polar Pca2₁ HfO2 containing Be on 3.12% of cation sites together with compensating O-site vacancies on 1.56% of O sites, (111) film, -2% biaxial strain, Hf31BeO63 SQS cell, single domain, axis 1 = long axis, axis 3 ∥ P (fluorite reference) by GGA-PBEsol (remark: not checked against measurements) => effective d33 of a film clamped by its substrate, along the film normal -2.42 pm/V